Computed values

| compound | symmetry | case | method | remark | result |
|---|---|---|---|---|---|
| α-quartz SiO2 | P3221 | Os on Si's site, in its lowest form at each charge | HSE06 hybrid DFT | the supercell may bias an open shell's anisotropy; not checked against measurements | slope of the formation energy with tensile biaxial strain in the (001) plane (charge +1, Fermi level at the valence band top) 16 meV/%; slope of the formation energy with tensile strain under uniaxial stress along [100] (charge +1, Fermi level at the valence band top, minimum over orientations) -12 meV/%; slope of the formation energy with tensile strain under uniaxial stress along [100] (charge +1, Fermi level at the valence band top, maximum over orientations) 19 meV/% |
| alpha-Al2O3 | R-3c | Cr on Al's site, in its lowest form at each charge | HSE06 hybrid DFT | the supercell may bias an open shell's anisotropy; not checked against measurements | slope of the formation energy with tensile biaxial strain in the (001) plane (charge 0) -82 meV/%; slope of the formation energy with tensile strain under uniaxial stress along [100] (charge 0) -29 meV/% |
| magnesia | Fm-3m | B–vacancy complex (B_Mg–Va_O), most favourable atomic arrangement for each defect charge | HSE06 hybrid DFT | the supercell may bias an open shell's anisotropy; not checked against measurements | slope of the formation energy with tensile biaxial strain in the (001) plane (charge +2, Fermi level at the valence band top, minimum over orientations) -118 meV/%; slope of the formation energy with tensile biaxial strain in the (001) plane (charge +2, Fermi level at the valence band top, maximum over orientations) -67 meV/%; slope of the formation energy with tensile strain under uniaxial stress along [110] (charge +2, Fermi level at the valence band top, minimum over orientations) -78 meV/%; slope of the formation energy with tensile strain under uniaxial stress along [110] (charge +2, Fermi level at the valence band top, maximum over orientations) -12 meV/% |
| IGZO | P2/m | Hf–Li complex (Hf_In–Li_Zn), chemically ordered cations, lowest-energy relaxed structure in each charge state | HSEsol | the pair may not be bound; the supercell may bias an open shell's anisotropy; not checked against measurements | slope of the formation energy with tensile biaxial strain in the (001) plane (charge +2, Fermi level at the valence band top) 112 meV/%; slope of the formation energy with tensile strain under uniaxial stress along [100] (charge +2, Fermi level at the valence band top) -1 meV/% |